First-principles data

Br₃RbTi in P6₃/mmc, -0.8% isotropic strain within the (112̄0) plane by DFT-PBEsol -> volume 28.3 Å³/atom
MoNbSe₆W in P3m1 by rVV10 -> volume 21.7 Å³/atom
GaRhV₃W₃ in R3 by DFT-PBEsol -> volume 14.3 Å³/atom
GeLi₂RaSe₄ in I4̄2m by DFT (r2SCAN) -> volume 26.9 Å³/atom